Computed values

NiPd$_{2}$Zn (No. 225) by WC → density of states within about 0.2 eV of the Fermi level 1.055 states/eV per atom, mean Fermi velocity 1.840 10⁵ m/s, spin polarisation near the Fermi level -55.93 %, largest spin moment on one atom 0.425 μB
Ca$_{2}$PtSe (No. 166) by r²SCAN → volume 25.5 Å³ per atom